Calculations on an adsorbed Ag monomer on clean α-Al2O3(0001) with r²SCAN+rVV10 yield a nearest O neighbor distance in the transition-state geometry of the most favorable hop of 2.47 Å, a transition-state height above the clean surface's topmost atom, for the lowest-barrier hop of 1.93 Å, a net atomic charge from Bader analysis at the saddle of the easiest hop of 0.03 e and an absolute Hirshfeld spin moment of the adatom at the saddle point of the easiest hop of 0.68 Bohr magnetons.